Calculations on the Mössbauer hyperfine parameters of 193Ir in CaRuIrP2 (space group P3_221, #154) with r²SCAN yield an isomer shift against Ir metal (Ir) of 0.38 mm/s.
With r²SCAN, we obtain for the 193Ir Mössbauer spectrum of Mg2CoIrAs2 (space group Ibam) an isomer shift against Ir metal (Ir) of -1.04 mm/s.
Calculations on the Mössbauer hyperfine parameters of 193Ir in Co3Ir (space group Imm2, #44) with r²SCAN yield an isomer shift against Ir metal (Ir) of 1.02 mm/s.
Calculations on the Mössbauer hyperfine parameters of 193Ir in La8RuIr2Pt (space group P2/m, #10) with r²SCAN yield an isomer shift against Ir metal (Ir) of 3.70 mm/s.